Calculated properties

Mg2RhIrO6 (space group R3) by DFT (r2SCAN) → volume per atom 10 A^3/atom
NaBi2SbO6 (space group Pa-3) by r2SCAN+U → formation energy -1.6 eV atom⁻¹
LiAgTiO3 (space group R3c) by hybrid DFT (HSE06) → volume per atom 11 A^3/atom
NiP (space group P63/mmc) by DFT (r2SCAN) → net transport spin polarization along the majority-spin direction 0.00 %, lowest intraband plasma frequency over all polarization directions 6.32 eV, maximum directional plasma frequency ω_p,max 7.18 eV, electron mean free path–resistivity product λρ_0 9.1 10⁻¹⁶ Ω m², best-axis ρλ product 7.8 10⁻¹⁶ Ω m², ρ_0λ along the worst transport axis 10.0 10⁻¹⁶ Ω m²
TiP2O7(010) surface (space group Fdd2) by r2SCAN+rVV10 → ionization energy 9.2 eV
KBa3Hf2Nb2O12 (space group R-3m) by G0W0@r2SCAN → reduction in band dispersion at E_F by G₀W₀ corrections to r²SCAN 6 %, occupied bandwidth from G₀W₀ on top of r²SCAN 0.40 eV, quasiparticle residue Z_F at the Fermi surface in G₀W₀ starting from r2SCAN 0.56
KNaGa2Bi2Sb6 (space group Pmn21), temperature: 600, bands: hse06, carriers: electrons, doping: 19 by AMSET without the carriers' screening of phonons (r2SCAN's bands fitted to HSE06's, with spin-orbit coupling) → fraction of electron scattering due to polar phonons in the pure crystal at 600 K 83 %, 1/τ_POP (electrons, pure crystal, 600 K) 51.4 per ps, electrical conductivity at an electron concentration of 10¹⁹ cm⁻³ and 600 K (AMSET) 90 S/cm, Seebeck coefficient calculated with AMSET at 600 K and an electron concentration of 10¹⁹ cm⁻³ -369 μV/K
Sn2Ge3Te5 (space group R3m) by r2SCAN+rVV10 → formation energy -0.1 eV atom⁻¹
Mg3GeSb4(BF4)4F18 (space group R-3) by r2SCAN+rVV10 → total magnetic moment per atom 0.0 μB per atom
HgAs2 (space group P63/mmc) by optB86b-vdW → density 7.38 g/cm3, electronic DOS g(E_F) 0.11 per eV per atom
ScOF (space group Pmn21), temperature: 300 by DFT (r2SCAN) → c-axis lattice thermal conductivity at 300 K from the Boltzmann transport equation with r2SCAN 10.13 W m⁻¹ K⁻¹
BaSr2O2(O2) (space group I4/mmm) by hybrid DFT (HSE06) → formation energy -2.3 eV atom⁻¹